At the DFT-HSE06 level, K3LaNp2Te6 (C2/m) shows a calculated lowest direct bandgap of 1.96 eV.
At the r2SCAN+rVV10 level, Rb6I5Br (C2/m) shows a Rb 4p orbital occupancy per atom of 6.0, an occupied Rb 4p band centre relative to the VBM of -9.35 eV, an I 5p orbital occupancy per atom of 5.8, an occupied I 5p band centre relative to the VBM of -0.43 eV, a Br 4p orbital occupancy per atom of 5.8 and an occupied Br 4p band centre relative to the VBM of -0.92 eV.